VNiSi(110) surface (space group F-43m, #216), 9.6 Å film
functional: AM05
remark: doubtful: it includes the strain energy of another functional's geometry
surface energy γ: 2.29 J/m²

InGaAlBSb4 (space group Cm, #8)
functional: DFT-PBE
volume per atom: 28.4 Å³/atom

K2Ga3 (space group I4/mmm, #139), neutral Ga vacancy defect (VGa) (4-fold site), 30-atom cell
functional: DFT (r2SCAN)
average outward displacement of the defect's nearest neighbors: -0.128 Å
maximum host-atom displacement: 0.208 Å

scheelite hafnium germanate, neutral Ge-on-Hf antisite (GeHf), 24-atom cell, from the pure elements
functional: DFT (LDA)
remark: doubtful: it includes the strain energy of another functional's geometry
formation energy E_f: 8.28 eV

LaCu2 (space group P6/mmm), (10-11) surface, 10.5 Å film
functional: DFT-PBEsol
⟨d_NN⟩: 2.608 Å
slab thickness between the outermost nuclei: 7.988 Å
shortest interatomic distance d_min: 2.424 Å

MgZn2O3 (space group P3m1, #156), Y substituting for Mg (YMg) (site 1 of 2), 1 in 6
functional: DFT (r2SCAN)
cell parameter a: 3.314 Å
c-axis lattice parameter: 15.45 Å
mean dopant–neighbour distance over the 4 closest atoms: 2.164 Å
per-atom volume change ΔV/V_0: 3.275 %

Cs2FI (space group P4/mbm, #127), S substituting for I (SI), 1 in 8
functional: HSE06@PBE
calculated largest energy gap near the Fermi level: 2.144 eV
calculated gap between the highest occupied and lowest unoccupied levels: 1.917 eV
net spin magnetic moment per cell: 1 μ_B
largest on-site spin moment: 0.419 μ_B

Co2ZrSi2 (space group I4/mmm, #139), Ga substituting for Si (GaSi), 1 in 10
functional: DFT-PBE
density of states N(E) averaged over approximately E_F ± 0.4 eV: 0.570 states/eV per atom

calcium carbide (CaC2) (space group I4/mmm, #139)
functional: B3LYP
calculated largest energy gap near the Fermi level: 3.148 eV
calculated gap between the highest occupied and lowest unoccupied levels: 3.148 eV

aluminum arsenide (AlAs), (110) facet, 8.1 Å film
functional: BLYP
valence band maximum below the vacuum level: 5.15 eV
lab value: AlAs (F-43m): ionisation energy 6 eV

Sn2S3Se (space group C2/m), sheet, 2 layers
functional: DFT (LDA)
cleavage energy E_cl: 0.21 J/m²

Sr3CaHf2Sn2O12 (space group P-4)
functional: DFT (r2SCAN)
remark: doubtful: it includes the strain energy of another functional's geometry
ΔH_f: -3.12 eV atom⁻¹

CuInSSe (space group R3m, #160)
functional: PET-OMAD-S (machine-learned potential)
ΔH_f: -0.40 eV atom⁻¹

MgZnHf2O6 (space group R3, #146)
functional: DFT-PBE
remark: doubtful
orientationally averaged effective hole mass (harmonic average): 1.477 m_0

CoNi2 (space group P-3m1), (0001) surface, 6.0 Å film
functional: DFT-PBEsol
magnetization M: 1.06 μB per atom

InGaTe2 (space group R-3m), neutral Te-on-In antisite, 28-atom cell, from the pure elements
functional: DFT (LDA)
remark: doubtful: it includes the strain energy of another functional's geometry
formation energy E_f: 0.77 eV